Computed values

HISS gives SrPtWO6 in P312 a calculated direct band gap of 4.270 eV.